{"formula": "aqueous-phase [Mn(OH)3(H2O)]−", "case": "distorted tetrahedral, sextet", "xc": "ωB97M-V/SMD//B3LYP-D4 with no outer waters", "HOMO eigenvalue [eV]": -8.273, "E(LUMO) (may correspond to a diffuse state) [eV]": 0.679, "continuum solvation free energy ΔG_solv [kJ/mol]": -362.8, "electric dipole moment μ (centre-of-mass origin) [D]": 9.13}
{"formula": "[Fe(C4H5NO2)(OH)(H2O)4]²⁺ in aqueous solution", "case": "octahedral, sextet, ligand bound by 1 carbonyl O, protonated at amide N; ligand, in any protonation state: succinimidate", "xc": "ωB97M-V/SMD//B3LYP-D4 with no outer waters", "HOMO eigenvalue [eV]": -10.787, "E(LUMO) (may correspond to a diffuse state) [eV]": -1.666, "continuum solvation free energy ΔG_solv [kJ/mol]": -889.7, "electric dipole moment μ (centre-of-mass origin) [D]": 19.33}
{"formula": "[Zn(HO2)(OH)(H2O)3] in water", "case": "distorted trigonal bipyramidal, singlet, ligand bound by 1 O, protonated at O; ligand, in any protonation state: peroxide", "xc": "ωB97M-V/SMD//B3LYP-D4 with no outer waters", "HOMO eigenvalue [eV]": -9.335, "E(LUMO) (may correspond to a diffuse state) [eV]": 0.659, "continuum solvation free energy ΔG_solv [kJ/mol]": -176.4, "electric dipole moment [D]": 9.23}
{"formula": "aqueous [VF4(H2O)2]", "case": "octahedral, doublet", "xc": "ωB97M-V/SMD//B3LYP-D4 with no outer waters", "HOMO eigenvalue [eV]": -10.884, "E(LUMO) (may correspond to a diffuse state) [eV]": -1.442, "continuum solvation free energy ΔG_solv [kJ/mol]": -121.6, "electric dipole moment [D]": 12.54}
{"formula": "[WO(C6H6O7)(OH)2] in water", "case": "distorted octahedral, singlet, ligand bound by 1 alcohol O and 2 carboxyl O, protonated at carboxyl O ×2; ligand, in any protonation state: citrate", "xc": "ωB97M-V/SMD//B3LYP-D4 with no outer waters", "HOMO eigenvalue [eV]": -10.395, "E(LUMO) (may correspond to a diffuse state) [eV]": -0.102, "continuum solvation free energy ΔG_solv [kJ/mol]": -150.6, "electric dipole moment [D]": 12.38}
{"formula": "[Ta(C4H5NO4)(OH)3] in water", "case": "distorted octahedral, singlet, ligand bound by 1 amine N and 2 carboxyl O; ligand, in any protonation state: iminodiacetate", "xc": "ωB97M-V/SMD//B3LYP-D4 with no outer waters", "HOMO eigenvalue [eV]": -10.513, "E(LUMO) (may correspond to a diffuse state) [eV]": 0.636, "continuum solvation free energy ΔG_solv [kJ/mol]": -161.2, "electric dipole moment [D]": 11.28}
{"formula": "aqueous [Ni(NH3)5(H2O)]²⁺", "case": "octahedral, triplet", "xc": "ωB97M-V/SMD//B3LYP-D4 with no outer waters", "HOMO eigenvalue [eV]": -9.189, "E(LUMO) (may correspond to a diffuse state) [eV]": 0.681, "continuum solvation free energy ΔG_solv [kJ/mol]": -805.6, "electric dipole moment μ (centre-of-mass origin) [D]": 2.11}
{"formula": "[Ni(C6H4NO2)(H2O)4]⁺(aq)", "case": "octahedral, triplet, ligand bound by 1 carboxyl O and 1 ring N; ligand, in any protonation state: picolinate", "xc": "ωB97M-V/SMD//B3LYP-D4 with no outer waters", "HOMO eigenvalue [eV]": -9.919, "E(LUMO) (may correspond to a diffuse state) [eV]": 0.253, "continuum solvation free energy ΔG_solv [kJ/mol]": -413.7, "electric dipole moment μ (centre-of-mass origin) [D]": 21.88}
{"formula": "[Au(C3H4N2)(H2O)3]3+ (solvent: water)", "case": "square planar, singlet, ligand bound by 1 ring N, protonated at ring N; ligand, in any protonation state: imidazole", "xc": "ωB97M-V/SMD//B3LYP-D4 with no outer waters", "HOMO eigenvalue [eV]": -10.127, "E(LUMO) (may correspond to a diffuse state) [eV]": -2.750, "continuum solvation free energy ΔG_solv [kJ/mol]": -1886.9, "electric dipole moment μ (centre-of-mass origin) [D]": 1.22}
{"formula": "[Co(HO2)2(H2O)3] in water", "case": "trigonal bipyramidal, quartet, ligand bound by 2 O, protonated at O ×2; ligand, in any protonation state: peroxide", "xc": "ωB97M-V/SMD//B3LYP-D4 with no outer waters", "HOMO eigenvalue [eV]": -8.963, "E(LUMO) (may correspond to a diffuse state) [eV]": 0.704, "continuum solvation free energy ΔG_solv [kJ/mol]": -137.7, "electric dipole moment [D]": 5.34}
{"formula": "aqueous [Ge(C3H3O4)(OH)3]", "case": "tetrahedral, singlet, ligand bound by 1 carboxyl O, protonated at carboxyl O; ligand, in any protonation state: malonate", "xc": "ωB97M-V/SMD//B3LYP-D4 with no outer waters", "HOMO eigenvalue [eV]": -11.036, "E(LUMO) (may correspond to a diffuse state) [eV]": 0.509, "continuum solvation free energy ΔG_solv [kJ/mol]": -94.7, "electric dipole moment [D]": 3.06}
{"formula": "CH2N5(1−) (solvent: water)", "case": "singlet; ligand, in any protonation state: 5-aminotetrazolate", "xc": "ωB97M-V/SMD//B3LYP-D4 with no outer waters", "HOMO eigenvalue [eV]": -8.246, "E(LUMO) (may correspond to a diffuse state) [eV]": 1.527, "continuum solvation free energy ΔG_solv [kJ/mol]": -283.6, "electric dipole moment μ (centre-of-mass origin) [D]": 6.86}